{"formula": "CsRb2InBrCl3", "sg": "Pm", "xc": "DFT (PBEsol)", "remark": "doubtful: the cell and its end members may not have kept one structure", "enthalpy of mixing ΔH_mix from the P2/m end members CsRb2InBr4 and CsRb2InCl4 [meV per atom]": 5.604}